Computed values

TiMnSi in Pnma
functional: DFT-PBE
mean atomic volume: 13.6 Å3/atom